Relaxed structures from a DFT study of Pb on Cd's site in CdTe (F-43m)

They can include metastable forms and reference structures, such as a clean host or a free molecule. Learned potentials proposed many of the starting structures, and made any amorphous part.

A periodic cell (Cd107PbTe108), relaxed in HSE06:
216
Lattice="0 0 19.6721 0 19.6724 0 -19.6724 0 0" pbc="T T T"
Cd -13.114 0 0.001
Cd -6.559 -0.001 0.001
Cd -9.836 3.28 0
Cd -3.331 3.331 0.004
Cd -6.58 6.58 0.005
Cd 0 6.559 0
Cd -16.393 9.837 -0.001
Cd -9.836 9.835 0
Cd -3.28 9.837 0
Cd -13.091 13.091 0.006
Cd 0 13.115 0
Cd -16.34 16.341 0.001
Cd -9.837 16.392 0
Pb -19.666 19.663 0.011
Te -11.475 1.64 1.64
Te -4.921 1.642 1.642
Te -8.2 4.92 1.642
Te -1.642 4.922 1.642
Te -18.033 8.198 1.64
Te -11.465 8.207 1.648
Te -4.92 8.201 1.641
Te -14.753 11.472 1.642
Te -8.208 11.465 1.648
Te -1.64 11.476 1.64
Te -18.031 14.753 1.641
Te -11.472 14.753 1.642
Te -14.753 18.031 1.641
Te -8.198 18.033 1.64
Te -14.714 4.959 1.651
Te -4.96 14.713 1.651
Te -17.884 1.795 1.788
Te -1.797 17.882 1.791
Cd -16.34 0 3.332
Cd -9.837 0.001 3.28
Cd -3.338 0.004 3.337
Cd -13.107 3.283 3.283
Cd -6.561 3.281 3.28
Cd -0.004 3.337 3.336
Cd -16.39 6.567 3.282
Cd -9.835 6.559 3.283
Cd -3.282 6.562 3.28
Cd -13.114 9.839 3.283
Cd -6.559 9.835 3.283
Cd -0.001 9.837 3.28
Cd -16.393 13.113 3.28
Cd -9.839 13.114 3.284
Cd -3.283 13.107 3.284
Cd 0 16.34 3.333
Cd -13.113 16.393 3.28
Cd -6.567 16.39 3.283
Te -8.2 1.642 4.92
Te -1.642 1.642 4.921
Te -11.471 4.924 4.924
Te -4.918 4.918 4.918
Te -14.749 8.201 4.923
Te -8.197 8.197 4.922
Te -1.642 8.2 4.92
Te -18.031 11.472 4.92
Te -11.476 11.475 4.922
Te -4.924 11.471 4.924
Te -8.201 14.749 4.924
Te -14.754 14.754 4.918
Te -18.031 18.031 4.919
Te -11.472 18.031 4.92
Te -14.714 1.65 4.958
Te -18.021 4.959 4.959
Te -1.65 14.714 4.959
Te -4.96 18.021 4.96
Cd -6.583 0.006 6.583
Cd 0 0 6.558
Cd -16.389 3.283 6.566
Cd -9.834 3.284 6.558
Cd -3.281 3.281 6.561
Cd -13.112 6.561 6.56
Cd -6.558 6.558 6.558
Cd -0.006 6.582 6.582
Cd -16.389 9.839 6.558
Cd -9.836 9.837 6.559
Cd -3.284 9.834 6.558
Cd -19.667 13.09 6.582
Cd -13.115 13.115 6.558
Cd -6.56 13.112 6.561
Cd -16.393 16.393 6.559
Cd -9.838 16.389 6.558
Cd -3.283 16.389 6.566
Cd -13.091 19.667 6.582
Te -18.033 1.64 8.197
Te -11.465 1.648 8.207
Te -4.92 1.642 8.2
Te -14.749 4.924 8.201
Te -8.196 4.921 8.197
Te -1.642 4.92 8.2
Te -18.025 8.207 8.207
Te -11.474 8.198 8.199
Te -4.921 8.196 8.197
Te -14.751 11.475 8.197
Te -8.198 11.474 8.199
Te -1.648 11.464 8.208
Te -4.924 14.749 8.202
Te -18.031 14.753 8.2
Te -11.476 14.751 8.197
Te -14.753 18.031 8.2
Te -8.208 18.024 8.208
Te -1.64 18.033 8.197
Cd -16.393 0.001 9.835
Cd -9.836 0 9.837
Cd -3.28 0 9.835
Cd -13.114 3.284 9.838
Cd -6.558 3.284 9.835
Cd 0 3.28 9.835
Cd -16.389 6.559 9.838
Cd -9.836 6.559 9.836
Cd -3.284 6.558 9.835
Cd -13.114 9.836 9.836
Cd -6.559 9.836 9.836
Cd 0 9.836 9.837
Cd -16.389 13.115 9.834
Cd -9.837 13.114 9.836
Cd -3.284 13.114 9.838
Cd -13.115 16.389 9.833
Cd -6.559 16.389 9.838
Cd -0.001 16.393 9.835
Te -14.752 1.642 11.472
Te -8.206 1.647 11.466
Te -1.639 1.64 11.475
Te -18.031 4.92 11.472
Te -11.475 4.921 11.476
Te -4.923 4.923 11.472
Te -14.751 8.197 11.476
Te -8.198 8.198 11.474
Te -1.647 8.206 11.466
Te -18.025 11.466 11.465
Te -11.474 11.474 11.474
Te -4.921 11.475 11.476
Te -14.749 14.749 11.471
Te -8.197 14.751 11.476
Te -1.641 14.752 11.472
Te -18.033 18.033 11.474
Te -11.466 18.025 11.465
Te -4.92 18.031 11.472
Cd -13.09 0.006 13.09
Cd 0 0 13.113
Cd -16.392 3.281 13.11
Cd -9.838 3.284 13.113
Cd -3.282 3.282 13.107
Cd -19.667 6.58 13.092
Cd -13.115 6.558 13.115
Cd -6.56 6.56 13.112
Cd -16.389 9.835 13.113
Cd -9.837 9.836 13.113
Cd -3.283 9.837 13.114
Cd -13.112 13.112 13.112
Cd -6.558 13.114 13.115
Cd -0.006 13.091 13.09
Cd -16.39 16.391 13.106
Cd -9.835 16.389 13.113
Cd -3.281 16.392 13.11
Cd -6.58 19.667 13.092
Te -4.955 1.649 14.717
Te -8.2 4.923 14.75
Te -1.649 4.955 14.717
Te -4.923 8.2 14.75
Te -14.749 11.471 14.749
Te -18.021 14.714 14.714
Te -11.471 14.749 14.749
Te -14.714 18.022 14.714
Te -18.03 1.642 14.75
Te -11.472 1.642 14.752
Te -14.754 4.918 14.754
Te -18.031 8.201 14.752
Te -11.475 8.196 14.751
Te -8.197 11.475 14.751
Te -1.642 11.472 14.752
Te -4.918 14.754 14.754
Te -8.201 18.031 14.752
Te -1.642 18.03 14.751
Cd -16.336 0.005 16.336
Cd -19.668 3.331 16.341
Cd -0.005 16.337 16.335
Cd -3.331 19.669 16.341
Cd -9.837 0 16.392
Cd -13.111 3.281 16.391
Cd -6.566 3.282 16.39
Cd -16.392 6.562 16.39
Cd -9.837 6.558 16.389
Cd -3.282 6.565 16.39
Cd -13.114 9.835 16.389
Cd -6.558 9.837 16.389
Cd 0 9.837 16.392
Cd -16.389 13.107 16.39
Cd -9.835 13.114 16.389
Cd -3.281 13.111 16.391
Cd -13.107 16.39 16.389
Cd -6.562 16.392 16.391
Te -1.777 1.777 17.895
Te -17.885 17.886 17.879
Te -14.75 1.642 18.03
Te -8.197 1.639 18.033
Te -18.03 4.922 18.03
Te -11.472 4.92 18.031
Te -4.955 4.955 18.023
Te -14.752 8.2 18.031
Te -8.206 8.206 18.025
Te -1.639 8.197 18.033
Te -18.033 11.476 18.033
Te -11.465 11.465 18.025
Te -4.92 11.472 18.03
Te -14.715 14.715 18.023
Te -8.2 14.752 18.031
Te -1.642 14.752 18.03
Te -11.475 18.033 18.033
Te -4.921 18.03 18.03
Cd -16.336 3.337 19.667
Cd -13.09 6.582 19.666
Cd -6.583 13.09 19.666
Cd -3.338 16.335 19.668

A periodic cell (Cd107PbTe108, charge +1, net moment 1 μB), relaxed in HSE06:
216
Lattice="0 0 19.6721 0 19.6724 0 -19.6724 0 0" pbc="T T T"
Cd -13.093 0 0
Cd -6.58 0 0
Pb -0.002 0.003 -0.002
Cd -9.837 3.285 0
Cd -3.337 3.337 0.041
Cd -6.571 6.571 0.004
Cd 0 6.58 0
Cd -16.388 9.836 0
Cd -9.836 9.837 0
Cd -3.284 9.836 0
Cd -13.102 13.102 0.004
Cd 0 13.093 0
Cd -16.337 16.337 0.042
Cd -9.836 16.388 0
Te -11.47 1.641 1.642
Te -4.934 1.64 1.64
Te -8.199 4.921 1.64
Te -1.64 4.933 1.64
Te -18.031 8.201 1.641
Te -11.472 8.201 1.643
Te -4.921 8.199 1.639
Te -14.751 11.473 1.64
Te -8.2 11.472 1.643
Te -1.641 11.47 1.641
Te -18.032 14.738 1.641
Te -11.473 14.751 1.64
Te -14.738 18.032 1.641
Te -8.202 18.031 1.641
Te -17.938 1.733 1.735
Te -14.738 4.934 1.65
Te -4.934 14.738 1.65
Te -1.732 17.939 1.733
Cd -9.836 0 3.284
Cd -3.336 0.041 3.335
Cd -13.101 3.282 3.282
Cd -6.572 3.29 3.29
Cd -0.041 3.336 3.336
Cd -16.39 6.572 3.282
Cd -9.836 6.562 3.282
Cd -3.29 6.572 3.289
Cd -13.111 9.837 3.282
Cd -6.561 9.836 3.282
Cd 0 9.836 3.284
Cd -16.383 13.101 3.29
Cd -9.837 13.111 3.282
Cd -3.282 13.101 3.282
Cd -19.631 16.337 3.336
Cd -13.101 16.383 3.29
Cd -6.572 16.391 3.282
Cd -16.336 19.631 3.336
Te -14.738 1.65 4.935
Te -8.199 1.639 4.921
Te -1.64 1.64 4.934
Te -18.022 4.934 4.935
Te -11.472 4.921 4.922
Te -4.919 4.919 4.919
Te -14.751 8.2 4.922
Te -8.197 8.197 4.92
Te -1.639 8.199 4.921
Te -18.033 11.473 4.921
Te -11.475 11.475 4.92
Te -4.921 11.473 4.921
Te -1.649 14.738 4.934
Te -14.752 14.752 4.92
Te -8.199 14.751 4.921
Te -18.031 18.032 4.934
Te -11.473 18.032 4.922
Te -4.934 18.022 4.934
Cd -6.57 0.003 6.57
Cd 0 0 6.58
Cd -16.39 3.282 6.572
Cd -9.835 3.283 6.561
Cd -3.29 3.29 6.571
Cd -13.112 6.561 6.56
Cd -6.561 6.561 6.56
Cd -0.003 6.571 6.57
Cd -16.39 9.837 6.561
Cd -9.836 9.836 6.56
Cd -3.282 9.836 6.561
Cd -19.669 13.102 6.57
Cd -13.111 13.112 6.561
Cd -6.56 13.112 6.56
Cd -16.383 16.383 6.572
Cd -9.836 16.39 6.561
Cd -3.282 16.391 6.571
Cd -13.102 19.669 6.57
Te -18.031 1.641 8.202
Te -11.471 1.643 8.201
Te -4.921 1.639 8.199
Te -14.751 4.921 8.2
Te -8.197 4.92 8.197
Te -1.639 4.921 8.199
Te -18.029 8.201 8.201
Te -11.475 8.198 8.198
Te -4.92 8.197 8.197
Te -14.752 11.475 8.198
Te -8.197 11.475 8.198
Te -1.643 11.472 8.201
Te -18.033 14.751 8.199
Te -11.475 14.752 8.198
Te -4.921 14.751 8.2
Te -14.751 18.033 8.199
Te -8.2 18.029 8.201
Te -1.641 18.031 8.202
Cd -16.388 0 9.836
Cd -9.836 0 9.836
Cd -3.285 0 9.836
Cd -13.111 3.282 9.836
Cd -6.561 3.283 9.835
Cd 0 3.285 9.836
Cd -16.39 6.561 9.836
Cd -9.836 6.56 9.836
Cd -3.282 6.561 9.835
Cd -13.113 9.836 9.836
Cd -6.56 9.837 9.836
Cd 0 9.837 9.836
Cd -16.39 13.111 9.836
Cd -9.836 13.113 9.836
Cd -3.282 13.112 9.837
Cd -13.111 16.39 9.836
Cd -6.561 16.39 9.836
Cd 0 16.388 9.836
Te -14.751 1.639 11.473
Te -8.201 1.643 11.471
Te -1.641 1.641 11.47
Te -18.033 4.921 11.473
Te -11.475 4.92 11.475
Te -4.921 4.922 11.472
Te -14.752 8.197 11.475
Te -8.197 8.198 11.475
Te -1.643 8.201 11.471
Te -18.029 11.472 11.472
Te -11.475 11.475 11.475
Te -4.92 11.475 11.475
Te -14.751 14.751 11.473
Te -8.197 14.752 11.475
Te -1.639 14.751 11.473
Te -18.031 18.031 11.471
Te -11.471 18.029 11.472
Te -4.921 18.033 11.473
Cd -13.102 0.003 13.102
Cd 0 0 13.092
Cd -16.383 3.29 13.101
Cd -9.837 3.283 13.111
Cd -3.282 3.282 13.1
Cd -19.669 6.571 13.101
Cd -13.112 6.561 13.111
Cd -6.561 6.561 13.112
Cd -16.39 9.836 13.111
Cd -9.836 9.836 13.113
Cd -3.282 9.837 13.111
Cd -13.112 13.112 13.112
Cd -6.561 13.112 13.112
Cd -0.003 13.102 13.102
Cd -16.391 16.391 13.1
Cd -9.836 16.39 13.111
Cd -3.29 16.383 13.101
Cd -6.571 19.669 13.101
Te -18.032 1.64 14.739
Te -4.935 1.651 14.737
Te -1.651 4.935 14.737
Te -18.022 14.738 14.738
Te -14.738 18.022 14.738
Te -1.64 18.032 14.739
Te -11.473 1.639 14.751
Te -14.753 4.919 14.753
Te -8.2 4.922 14.751
Te -18.033 8.199 14.751
Te -11.475 8.197 14.752
Te -4.921 8.2 14.751
Te -14.751 11.473 14.751
Te -8.197 11.475 14.752
Te -1.639 11.473 14.751
Te -11.473 14.751 14.751
Te -4.919 14.753 14.753
Te -8.199 18.033 14.751
Cd -16.337 0.041 16.337
Cd -19.631 3.337 16.335
Cd -0.041 16.337 16.336
Cd -3.337 19.631 16.335
Cd -9.836 0 16.387
Cd -13.101 3.29 16.383
Cd -6.573 3.282 16.39
Cd -16.383 6.571 16.383
Cd -9.837 6.561 16.39
Cd -3.282 6.572 16.39
Cd -13.112 9.836 16.39
Cd -6.561 9.837 16.39
Cd 0 9.836 16.387
Cd -16.391 13.101 16.39
Cd -9.836 13.112 16.39
Cd -3.289 13.101 16.383
Cd -13.101 16.391 16.39
Cd -6.572 16.383 16.382
Te -1.736 1.736 17.936
Te -17.939 17.939 17.94
Te -14.739 1.64 18.032
Te -8.202 1.641 18.031
Te -18.032 4.933 18.032
Te -11.473 4.921 18.033
Te -4.935 4.935 18.022
Te -14.751 8.199 18.033
Te -8.201 8.201 18.029
Te -1.641 8.202 18.031
Te -18.031 11.47 18.031
Te -11.472 11.472 18.029
Te -4.921 11.473 18.033
Te -14.738 14.738 18.022
Te -1.64 14.739 18.032
Te -8.199 14.751 18.033
Te -11.47 18.031 18.031
Te -4.934 18.032 18.032
Cd -16.337 3.336 19.632
Cd -3.336 16.337 19.631
Cd -13.102 6.571 19.669
Cd -6.57 13.102 19.669

A periodic cell (Cd107PbTe108, charge +2), relaxed in HSE06:
216
Lattice="0 0 19.6721 0 19.6724 0 -19.6724 0 0" pbc="T T T"
Cd -19.662 0 0
Cd -13.115 0 0.001
Cd -6.569 0.001 0
Cd -3.279 3.234 0
Cd -16.391 3.276 0.002
Cd -9.839 3.276 -0.001
Cd -13.115 6.547 0
Cd -16.349 9.836 0
Cd -9.882 9.837 0
Cd -13.116 13.126 0
Cd -16.391 16.397 -0.001
Cd -9.84 16.398 0.001
Cd -3.279 16.439 -0.001
Cd -19.608 6.494 0.083
Cd -6.623 13.181 0.081
Te -18.028 1.637 1.638
Te -11.473 1.641 1.639
Te -4.922 1.629 1.643
Te -14.752 4.913 1.638
Te -1.639 4.886 1.64
Te -18.002 8.197 1.64
Te -11.485 8.193 1.643
Te -14.744 11.479 1.643
Te -8.226 11.474 1.638
Te -11.477 14.759 1.637
Te -4.917 14.784 1.638
Te -14.756 18.031 1.639
Te -8.201 18.034 1.637
Te -1.636 18.043 1.643
Te -8.19 4.924 1.651
Te -4.942 8.169 1.667
Te -1.611 11.5 1.668
Te -18.039 14.748 1.651
Cd -16.387 -0.001 3.282
Cd -9.843 0.001 3.282
Cd -3.279 0 3.289
Cd -19.652 3.253 3.3
Cd -13.114 3.272 3.282
Cd -6.56 3.259 3.281
Cd -16.367 6.536 3.3
Cd -3.196 6.493 3.343
Cd -9.855 6.555 3.281
Cd -19.609 9.753 3.343
Cd -13.115 9.836 3.289
Cd -6.62 9.916 3.341
Cd -16.374 13.117 3.28
Cd -9.861 13.135 3.298
Cd -3.36 13.178 3.342
Cd -19.67 16.413 3.281
Cd -13.116 16.4 3.282
Cd -6.577 16.419 3.298
Te -14.753 1.638 4.919
Te -8.198 1.638 4.92
Te -1.641 1.637 4.923
Te -18.03 4.915 4.921
Te -11.476 4.917 4.92
Te -4.929 4.924 4.912
Te -14.752 8.198 4.923
Te -8.19 8.186 4.912
Te -1.639 8.196 4.95
Te -18.039 11.486 4.912
Te -11.476 11.473 4.922
Te -4.917 11.474 4.948
Te -1.628 14.748 4.912
Te -14.753 14.755 4.919
Te -8.199 14.756 4.92
Te -18.032 18.034 4.92
Te -11.476 18.034 4.919
Te -4.916 18.034 4.923
Cd -19.669 -0.001 6.564
Cd -13.115 0 6.561
Cd -6.56 0.001 6.563
Cd -16.387 3.272 6.564
Cd -9.839 3.276 6.561
Cd -3.277 3.276 6.56
Cd -19.651 6.537 6.584
Cd -13.114 6.554 6.564
Cd -6.56 6.556 6.577
Cd -16.391 9.834 6.56
Cd -9.839 9.837 6.56
Cd -3.279 9.836 6.603
Cd -13.116 13.118 6.563
Cd -6.577 13.135 6.582
Cd 0.002 13.117 6.577
Cd -16.391 16.397 6.56
Cd -9.842 16.4 6.563
Cd -3.28 16.397 6.56
Te -18.032 1.638 8.198
Te -11.476 1.639 8.197
Te -4.918 1.641 8.195
Te -14.753 4.917 8.198
Te -8.198 4.917 8.198
Te -1.641 4.913 8.199
Te -18.028 8.198 8.199
Te -11.473 8.197 8.195
Te -4.922 8.193 8.208
Te -14.756 11.475 8.195
Te -8.201 11.474 8.198
Te -1.636 11.479 8.207
Te -18.032 14.755 8.198
Te -11.477 14.755 8.197
Te -4.916 14.759 8.198
Te -14.754 18.033 8.197
Te -8.198 18.034 8.197
Te -1.64 18.031 8.195
Cd -16.391 0 9.836
Cd -9.84 0 9.836
Cd -3.278 0 9.836
Cd -19.669 3.272 9.837
Cd -13.115 3.276 9.836
Cd -6.56 3.273 9.836
Cd -3.279 6.547 9.836
Cd -16.387 6.554 9.837
Cd -9.843 6.555 9.835
Cd -19.662 9.836 9.836
Cd -13.115 9.836 9.836
Cd -6.569 9.836 9.836
Cd -16.388 13.118 9.835
Cd -9.843 13.118 9.836
Cd -3.279 13.126 9.836
Cd -19.67 16.4 9.835
Cd -13.115 16.397 9.836
Cd -6.561 16.4 9.836
Te -14.754 1.639 11.476
Te -8.198 1.639 11.475
Te -1.64 1.641 11.478
Te -18.032 4.917 11.475
Te -11.476 4.917 11.475
Te -4.916 4.914 11.475
Te -14.756 8.197 11.478
Te -8.201 8.199 11.474
Te -1.636 8.193 11.466
Te -18.029 11.473 11.475
Te -11.474 11.476 11.477
Te -4.922 11.479 11.465
Te -14.754 14.755 11.474
Te -8.199 14.756 11.473
Te -1.641 14.759 11.474
Te -18.032 18.034 11.475
Te -11.476 18.034 11.475
Te -4.918 18.032 11.477
Cd -19.67 0.001 13.108
Cd -13.115 0 13.112
Cd -6.561 0.001 13.108
Cd -16.391 3.276 13.112
Cd -9.843 3.273 13.109
Cd -3.28 3.276 13.112
Cd -6.577 6.538 13.09
Cd -19.67 6.556 13.096
Cd -13.116 6.555 13.108
Cd -16.391 9.837 13.112
Cd -9.84 9.835 13.111
Cd -3.279 9.837 13.069
Cd -19.653 13.135 13.09
Cd -13.115 13.118 13.108
Cd -6.56 13.118 13.093
Cd -16.388 16.4 13.109
Cd -9.84 16.398 13.111
Cd -3.278 16.398 13.111
Te -4.916 1.638 14.75
Te -11.477 8.199 14.75
Te -4.917 8.198 14.725
Te -14.753 11.474 14.75
Te -1.641 11.475 14.725
Te -1.641 18.034 14.75
Te -18.032 1.638 14.753
Te -11.477 1.639 14.753
Te -14.753 4.917 14.753
Te -8.199 4.916 14.752
Te -1.628 4.924 14.761
Te -18.039 8.186 14.761
Te -8.192 11.489 14.759
Te -18.031 14.756 14.752
Te -11.478 14.756 14.752
Te -4.932 14.75 14.759
Te -14.754 18.034 14.753
Te -8.199 18.036 14.752
Cd -3.36 6.494 16.33
Cd -6.623 9.756 16.328
Cd -19.61 9.917 16.331
Cd -3.199 13.181 16.328
Cd -16.388 0.001 16.391
Cd -9.843 0.001 16.391
Cd -3.279 0 16.382
Cd -13.116 3.273 16.391
Cd -6.578 3.254 16.374
Cd 0.002 3.259 16.392
Cd -9.861 6.538 16.374
Cd -16.374 6.556 16.391
Cd -13.116 9.836 16.382
Cd -16.369 13.135 16.374
Cd -9.858 13.118 16.391
Cd -19.653 16.419 16.374
Cd -13.116 16.4 16.39
Cd -6.56 16.416 16.39
Te -14.756 1.641 18.033
Te -8.201 1.638 18.035
Te -1.635 1.629 18.03
Te -18.039 4.924 18.022
Te -11.477 4.914 18.035
Te -4.917 4.889 18.034
Te -14.744 8.193 18.029
Te -8.226 8.198 18.034
Te -1.611 8.168 18.009
Te -18.004 11.474 18.034
Te -11.486 11.479 18.029
Te -4.951 11.508 18
Te -14.753 14.759 18.035
Te -8.192 14.75 18.019
Te -1.641 14.783 18.034
Te -18.029 18.034 18.035
Te -11.474 18.032 18.033
Te -4.922 18.044 18.029
Cd -6.621 6.494 19.591
Cd -19.61 13.178 19.592
Pb -3.283 9.84 19.668

A periodic cell (Cd107PbTe108, charge +2), relaxed in HSE06:
216
Lattice="0 0 19.6721 0 19.6724 0 -19.6724 0 0" pbc="T T T"
Cd -13.07 0 0
Cd -6.603 0.001 0
Cd -9.837 3.29 0
Cd -13.112 6.561 -0.001
Cd -6.562 6.561 0.001
Cd 0 6.603 0
Cd -16.383 9.836 0
Cd -9.836 9.837 0.001
Cd -3.29 9.837 0
Cd -13.112 13.112 0.002
Cd -6.561 13.112 -0.001
Cd 0 13.07 0
Cd -9.836 16.383 0
Cd -3.345 3.345 0.081
Cd -16.33 16.33 0.083
Te -11.465 1.643 1.644
Te -4.947 1.638 1.638
Te -8.198 4.923 1.638
Te -1.638 4.947 1.638
Te -18.029 8.207 1.644
Te -11.477 8.195 1.639
Te -4.923 8.198 1.638
Te -14.749 11.473 1.638
Te -8.194 11.477 1.639
Te -1.643 11.465 1.643
Te -18.033 14.723 1.64
Te -11.473 14.749 1.638
Te -14.723 18.033 1.64
Te -8.206 18.029 1.643
Te -18.004 1.664 1.668
Te -14.76 4.912 1.651
Te -4.911 14.76 1.651
Te -1.663 18.006 1.667
Cd -9.836 0 3.289
Cd -3.341 0.081 3.341
Cd -13.095 3.281 3.281
Cd -6.582 3.299 3.298
Cd -0.081 3.342 3.342
Cd -16.392 6.577 3.281
Cd -9.837 6.564 3.282
Cd -3.299 6.583 3.299
Cd -13.108 9.835 3.282
Cd -6.564 9.837 3.282
Cd 0 9.836 3.29
Cd -16.373 13.089 3.3
Cd -9.835 13.108 3.282
Cd -3.281 13.095 3.28
Cd -19.589 16.33 3.342
Cd -13.089 16.373 3.3
Cd -6.577 16.392 3.281
Cd -16.329 19.589 3.343
Te -8.198 1.637 4.923
Te -1.638 1.638 4.948
Te -14.76 1.651 4.912
Te -18.021 4.912 4.913
Te -11.474 4.919 4.92
Te -4.92 4.92 4.92
Te -14.753 8.198 4.92
Te -8.197 8.198 4.919
Te -1.637 8.198 4.923
Te -18.035 11.474 4.923
Te -11.474 11.474 4.919
Te -4.919 11.474 4.919
Te -14.751 14.751 4.921
Te -8.197 14.753 4.92
Te -1.65 14.761 4.912
Te -18.033 18.033 4.95
Te -11.473 18.035 4.923
Te -4.911 18.022 4.912
Cd -13.112 -0.002 6.56
Cd -6.56 0.001 6.56
Cd 0 0 6.603
Cd -16.392 3.281 6.578
Cd -9.837 3.281 6.563
Cd -3.299 3.299 6.582
Cd -13.112 6.56 6.561
Cd -6.564 6.564 6.563
Cd -0.001 6.561 6.56
Cd -16.39 9.835 6.564
Cd -9.836 9.836 6.561
Cd -3.282 9.837 6.563
Cd -13.108 13.108 6.564
Cd -6.56 13.112 6.56
Cd 0.002 13.112 6.56
Cd -16.373 16.373 6.584
Cd -9.835 16.39 6.564
Cd -3.281 16.392 6.577
Te -18.029 1.643 8.208
Te -11.477 1.639 8.195
Te -4.922 1.637 8.198
Te -14.753 4.919 8.199
Te -8.198 4.919 8.197
Te -1.637 4.923 8.198
Te -18.033 8.195 8.195
Te -11.475 8.197 8.197
Te -4.919 8.198 8.197
Te -14.753 11.474 8.198
Te -8.197 11.476 8.197
Te -1.639 11.478 8.195
Te -18.035 14.749 8.199
Te -11.474 14.753 8.198
Te -4.919 14.753 8.198
Te -14.749 18.035 8.199
Te -8.194 18.033 8.195
Te -1.643 18.029 8.207
Cd -16.383 0 9.836
Cd -9.836 -0.001 9.836
Cd -3.29 0 9.836
Cd -13.109 3.281 9.836
Cd -6.564 3.282 9.836
Cd 0 3.29 9.836
Cd -16.391 6.564 9.835
Cd -9.837 6.561 9.836
Cd -3.282 6.564 9.836
Cd -13.112 9.836 9.836
Cd -6.561 9.837 9.836
Cd 0 9.837 9.836
Cd -16.39 13.108 9.837
Cd -9.836 13.112 9.836
Cd -3.282 13.109 9.835
Cd -13.108 16.39 9.837
Cd -6.564 16.391 9.835
Cd 0 16.383 9.836
Te -14.75 1.637 11.475
Te -8.196 1.639 11.477
Te -1.643 1.643 11.465
Te -18.035 4.922 11.474
Te -11.475 4.919 11.475
Te -4.92 4.92 11.473
Te -14.754 8.197 11.475
Te -8.197 8.197 11.475
Te -1.64 8.195 11.477
Te -18.034 11.477 11.478
Te -11.475 11.475 11.476
Te -4.919 11.475 11.474
Te -1.637 14.75 11.475
Te -14.753 14.753 11.475
Te -8.197 14.754 11.475
Te -18.029 18.029 11.466
Te -11.477 18.033 11.478
Te -4.923 18.035 11.474
Cd -13.112 0.001 13.112
Cd -6.562 -0.001 13.111
Cd 0 0 13.069
Cd -16.374 3.299 13.09
Cd -9.837 3.282 13.108
Cd -3.282 3.282 13.093
Cd -13.109 6.564 13.109
Cd -6.561 6.561 13.111
Cd 0.001 6.561 13.111
Cd -16.391 9.837 13.108
Cd -9.837 9.837 13.112
Cd -3.282 9.837 13.108
Cd -13.112 13.112 13.112
Cd -6.564 13.109 13.109
Cd -0.001 13.112 13.112
Cd -16.392 16.391 13.095
Cd -9.837 16.391 13.108
Cd -3.299 16.374 13.09
Te -18.035 1.638 14.725
Te -11.475 1.637 14.75
Te -18.035 8.198 14.75
Te -1.637 11.474 14.75
Te -8.198 18.035 14.75
Te -1.638 18.034 14.725
Te -4.914 1.653 14.759
Te -14.752 4.92 14.752
Te -8.199 4.92 14.752
Te -1.653 4.914 14.758
Te -11.475 8.198 14.753
Te -4.92 8.199 14.752
Te -14.753 11.474 14.753
Te -8.198 11.475 14.753
Te -18.022 14.76 14.761
Te -11.474 14.753 14.753
Te -4.92 14.752 14.752
Te -14.76 18.021 14.761
Cd -16.331 0.08 16.33
Cd -19.592 3.345 16.327
Cd -0.081 16.331 16.33
Cd -3.345 19.592 16.328
Cd -9.837 0 16.382
Cd -13.091 3.299 16.374
Cd -6.58 3.282 16.391
Cd -16.374 6.582 16.374
Cd -9.837 6.564 16.391
Cd -3.282 6.579 16.391
Cd -13.109 9.837 16.391
Cd -6.564 9.837 16.391
Cd 0 9.837 16.382
Cd -16.392 13.095 16.391
Cd -9.837 13.109 16.391
Cd -3.299 13.09 16.374
Cd -13.095 16.392 16.391
Cd -6.583 16.374 16.374
Te -14.725 1.638 18.034
Te -8.208 1.643 18.029
Te -1.672 1.672 18
Te -18.034 4.947 18.034
Te -11.475 4.922 18.035
Te -4.914 4.914 18.02
Te -14.75 8.198 18.035
Te -8.196 8.195 18.033
Te -1.643 8.207 18.029
Te -18.029 11.465 18.03
Te -11.477 11.478 18.033
Te -4.923 11.475 18.035
Te -8.198 14.75 18.035
Te -1.638 14.725 18.034
Te -14.76 14.76 18.022
Te -18.005 18.005 18.009
Te -11.465 18.029 18.03
Te -4.947 18.034 18.034
Cd -16.33 3.342 19.592
Cd -3.342 16.331 19.591
Pb -0.003 0.005 19.668
